DFT results

Ta2AgTe4 [Pm] | r2SCAN+rVV10 | minimum silver–tellurium bond distance d_min 2.69 Å | minimum tantalum–tellurium bond distance d_min 2.76 Å
Zr4C2Se [R-3m] | r2SCAN | C_abs/V of a small sphere in water (400–700 nm) 15 μm²/μm³ | C_abs/V of a small sphere in water (700–1350 nm) 5.2 μm²/μm³
PuCePbO2 [I4mm] | r2SCAN | net magnetic moment μ 1.12 μB/atom
Ti(SO3)2 [P21/c] | HSE06 | theoretical lowest direct bandgap 3.25 eV | theoretical band-gap energy (incl. SOC) 3.23 eV